Computed values

Task: estimate the r²SCAN result for orthorhombic Ti₄AuC₂ in Cmcm.
Answer: electron occupation of the 3d subshell per titanium atom 2.8, band center ε_3d − E_F of occupied Ti states -2.18 eV, electron occupation of the 5d subshell per gold atom 9.4, band center ε_5d − E_F of occupied Au states -5.60 eV, electron occupation of the 2p subshell per carbon atom 3.4 and band center ε_2p − E_F of occupied C states -3.16 eV

Task: estimate the r²SCAN result for orthorhombic Mn₂CuSn₂ in Pmma.
Answer: total magnetic moment per atom 0.00 μB/atom